Simulation summary

compound & space group & theory & remark & net magnetic moment [μB/atom] \\
\hline
Ce$_4$SrNa$_4$Rb$_7$F$_{24}$ & Cmm2, No. 35 & r2SCAN+U & the magnetic order is undecided & 0.12 \\
Ti$_5$Sr$_5$O$_{13}$ & P4/m, No. 83 & r2SCAN & the magnetic order is undecided & 0.17 \\
Cu$_4$KS$_3$ & P4/mmm, No. 123 & r2SCAN & - & 0.00 \\
GaIr$_{16}$Si$_{15}$ & Cm, No. 8 & r2SCAN & - & 0.00 \\
calcium metatantalate & Pmma, No. 51 & HSE06 & - & 0.00 \\
ScRbO$_2$ & P6$_3$/mmc, No. 194 & HSE06 & - & 0.00 \\
Cd$_2$CaP$_2$ & P$\bar{3}$m1, No. 164 & HSE06 & - & 0.00 \\
Ag$_8$GeAs$_7$Se$_{16}$ & P$\bar{1}$, No. 2 & r2SCANh & - & 0.00 \\
Pd$_3$Se$_8$ & R$\bar{3}$, No. 148 & r2SCAN+rVV10 & - & 0.00 \\
In$_3$Ag$_3$Mg & R$\bar{3}$, No. 148 & r2SCAN & - & 0.00 \\
Al$_{15}$Ga$_{32}$SbO$_{72}$ & P3, No. 143 & r2SCAN & - & 0.00 \\
sodium chromate(VI) & Cmcm, No. 63 & r2SCAN & - & 0.00 \\
Rh$_3$Fe$_4$ & C2/m, No. 12 & r2SCAN & - & 2.18 \\
Ti$_{11}$Li$_4$O$_{24}$ & P1, No. 1 & r2SCAN & - & 0.00 \\
Bi$_7$Pd$_{12}$Ba$_2$ & P$\bar{3}$, No. 147 & r2SCAN+rVV10 & - & 0.00 \\
wurtz-kesterite ZnAg$_2$SiS$_4$ & - & r2SCAN & - & 0.00 \\
BiScO4 & P-421m & r2SCAN & - & 0.00 \\
Zr4Ni3As8 & P-4m2 & r2SCAN & - & 0.00 \\
CrVO4-type indium orthophosphate & - & HSEsol & - & 0.00 \\
Ca4MgFe3O8 & P-4 & r2SCAN+U & - & 0.25 \\
NbGe & Fm$\bar{3}$m, No. 225 & r2SCAN & - & 0.00 \\
MgCdGe2As4 & I-4 & r2SCAN & - & 0.00 \\
Ca5V3O13 & P63/m & r2SCAN & - & 0.00 \\
SnIn$_3$ & C2/m, No. 12 & r2SCAN+rVV10 & - & 0.00 \\
Sr16Mn7ZrMo8O48 & P-1 & r2SCAN+U & - & 0.09 \\
Ni2Zn3Si & Fd-3m & r2SCAN & - & 0.00 \\
CuPt$_2$Zr & Pmmn, No. 59 & r2SCAN & - & 0.00 \\
Ga$_5$CuTe$_8$ & C2, No. 5 & r2SCAN+rVV10 & - & 0.00 \\
HeBa$_3$In$_2$O$_6$ & I4/mmm, No. 139 & r2SCAN+rVV10 & - & 0.00 \\
Hg$_7$Mg$_2$ & P$\bar{3}$m1, No. 164 & r2SCAN & - & 0.00 \\
Ca7Pb3O2 & Cmmm & r2SCAN & - & 0.00 \\
Co$_4$Fe$_5$Ge & C2/m, No. 12 & r2SCAN & - & 2.06 \\